First-principles data

| Formula | Space group | Method | Result | experiment |
|---|---|---|---|---|
| dhcp Co | - | PW91 | electronic density of states near the Fermi level (within about 0.2 eV) 0.910 states/eV per atom; mean Fermi velocity ⟨vF⟩ 3.317 10⁵ m/s; spin polarisation near the Fermi level -66.94 %; highest spin magnetic moment among all atomic sites 1.647 μB | Co (phase not stated): ordered moment 1.71 μB (for Co, net of 3d and 4s parts, neutron diffraction) |
| Yb2Ti2O7 | Fd-3m | GGA-PBEsol | lowest ω_opt(Γ) (< 0 if imaginary) 10.00 cm⁻¹; relative permittivity εr (electronic contribution, averaged over directions) 6.014; mean long-wavelength refractive index 2.452; refractive index difference ne − no 0.000 | - |